Simulation summary

Formula  Space group  Theory  Formation enthalpy [eV atom⁻¹]  measured
rubidium hydrogen sulfide (RbHS)  P4/nmm  DFT (r2SCAN)  -0.88  RbHS (R-3m): formation enthalpy = -268.2 kJ/mol (298 K)
B2 Os4 Ru1 Ta2 W1  P4/mbm  DFT-PBE  -0.34  -
TlInCl2  R-3m  r2SCAN+rVV10  -1.04  -
Ag2 Ga1 In1 S4  I-4  r2SCAN+rVV10  -0.59  -
Cs2ZnSiS4  C2  r2SCAN+rVV10  -1.26  -
Cu2 Hf1 Li2 Se4  Pban  DFT-PBE  -0.84  -
Ca3 Ir4 Si4  I-43m  DFT (r2SCAN)  -0.97  -
I2 O1 V2  I4/mmm  r2SCAN+rVV10  -1.25  -
LuF3  P63/m  DFT (r2SCAN)  -4.38  LuF3 (orthorhombic, Pnma): formation enthalpy = -1701 kJ/mol, or -4.407 eV/atom
Tc1 Ti2  I4/mmm  DFT-PBEsol  -0.35  -
uranium oxysulphide (UOS)  P4/nmm  DFT (r2SCAN)  -2.80  -
Hf3Ni3SbAs3  R3c  DFT (r2SCAN)  -0.77  -
Mn4 Ni3 Sb4  P-43m  DFT (r2SCAN)  -0.32  -
Gd2 H4 Y1  I4/mmm  DFT (r2SCAN)  -0.62  -
Br6 Cs2 Ge1 Sn1  Cm  r2SCAN+rVV10  -1.29  -
vanadium tetrafluoride (VF4)  P21/c  DFT (r2SCAN)  -3.11  formation enthalpy = -335.4 kcal/mol, or -2.909 eV/atom (298 K)
Cl1 Ge2 Si7  R-3m  r2SCAN+rVV10  -0.16  -
La2 Sb4 Sn1  P-4m2  r2SCAN+rVV10  -0.83  -
Cl1 F3 V1  Aea2  r2SCAN+rVV10  -2.70  -
Li2GeIrO6  R3  DFT (r2SCAN)  -1.51  -
Li1 Os1 Sn1 Ta1  F-43m  DFT (r2SCAN)  -0.34  -
Li1 Rb1 S4 Zn3  I-4m2  HSEsol  -0.97  -
BaZn(CO3)2  I-42d  DFT (r2SCAN)  -1.90  -
B20 nickel monosilicide  -  DFT (r2SCAN)  -0.37  NiSi (Pnma): formation enthalpy = -20.6 kcal/mol (298 K)